Calculated properties

At the r²SCAN on HSE06 geometries level, C on N's site next to Li on Al's site in wurtzite AlN (P63mc) (charge 0, spin 1/2, about Cs symmetry, nucleus: Al with 3 N at 1.84 to 2.01 Å, 1 C at 1.90 Å and 2 Al at 2.53 Å, 1.9 Å from the atom with the most spin) (remark: this charge is never the stable one; the isotropic part lacks core polarization) shows an isotropic component of the aluminum-27 hyperfine interaction of -35.5 MHz and a ²⁷Al anisotropic hyperfine constant b (A∥ = a + 2b) of -0.64 MHz.

According to r²SCAN on HSE06 geometries, a nearest-neighbor Ga_Al–v_Al pair in corundum (Al2O3) (charge -2, spin 1/2, about C1 symmetry, nucleus: Al with 6 O at 1.90 to 1.94 Å, part of the defect, 3.79 Å from the atom with the most spin) (remark: the isotropic part lacks core polarization) has an isotropic component of the aluminum-27 hyperfine interaction of -0.56 MHz and a ²⁷Al anisotropic hyperfine constant b (A∥ = a + 2b) of 0.31 MHz.